DFT results

| Formula | Symmetry | System | Method | Mean atomic volume [Å³/atom] |
|---|---|---|---|---|
| Zn5SSe2Te2 | Imm2 | - | PET-OMAD-S+D3(BJ) (machine-learned potential) | 23 |
| L10 NiPd | - | ordered P4/mmm structure with 67% unlike-atom pairs | MACE-MPA-0 (machine-learned potential) | 13 |
| hexagonal BaZrSe3 (barium zirconium selenide) | #194 | - | DFT-PBEsol | 27 |
| rhombohedral Sc2AlBiO6 (scandium aluminum bismuth oxide) | #146 | ordered R3 structure with 38% unlike-atom pairs | MACE-MPA-0+D3(BJ) (machine-learned potential) | 12 |